First-principles data

| Formula | Space group | Method | Volume [Å³ per atom] |
|---|---|---|---|
| AlCo | P4/mmm | r²SCAN | 11.2 |
| YGaO3 | R3c | PBE | 11.7 |